sodium yttrium bromide (P-31c)
functional: r2SCAN+rVV10
mass per unit volume: 3.61 g/cm³
decomposition energy ΔEd (compound minus competing phases): 16 meV/atom
cohesive energy: 3.58 eV atom⁻¹

niningerite (magnesium sulfide)
functional: r2SCAN+rVV10
E_f: -1.70 eV atom⁻¹
experiment: formation enthalpy = -348 kJ/mol (niningerite, 298.15 K)